Calculated properties

Fe₂Co₂N (space group P4/mmm), +1.6% equibiaxial strain in (001)
functional: r2SCAN meta-GGA
average DOS within approximately ±0.2 eV of the Fermi level: 0.777 states/eV per atom
near-EF spin polarization: -74.90 %
maximum local spin moment: 2.816 μ_B

LaRhAs (space group I4₁md), +3% strain along [110], no Poisson relaxation
functional: r2SCAN meta-GGA
average DOS within approximately ±0.2 eV of the Fermi level: 0.536 states/eV per atom
strain energy per atom: 8.438 meV per atom
uniaxial stress (tension positive): 4.070 GPa

Ge₅Si₂C₃ (space group Cm)
functional: DFT (PBEsol)
average DOS within approximately ±0.2 eV of the Fermi level: 0.287 states/eV per atom

CoPd₃GeSi₃ (space group Pm)
functional: DFT (PBE)
average DOS within approximately ±0.2 eV of the Fermi level: 0.299 states/eV per atom